Computed values

crystal; case; method; remark; change in E_ads with respect to the pristine surface (positive = less strongly bound) [eV]
H2 adsorbed on Ru(0001) precovered with 0.6 cymene per nm²; 1.59 nm² cell, cymene: p-cymene; optB88-vdW//rev-vdW-DF2; "the same calculation in rev-vdW-DF2 missed its lab check on clean surfaces; it may split as it lands; the clean surface's cell may differ in width"; 0.04
NH₃* on NH-precovered Rh(111), 7.9 NH nm⁻²; slab area 1.01 × 10⁻¹⁴ cm² per cell; optB88-vdW//rev-vdW-DF2; "the same calculation in rev-vdW-DF2 missed its lab check on clean surfaces; it binds differently on the clean surface"; 0.77
SiH4 adsorbed on Mo(110) precovered with 8.9 Cl per nm²; 1.12 nm² cell; optB88-vdW//rev-vdW-DF2; "the same calculation in rev-vdW-DF2 missed its lab check on clean surfaces; an adsorbed state may be short-lived; it may split as it lands; it binds differently on the clean surface"; 2.01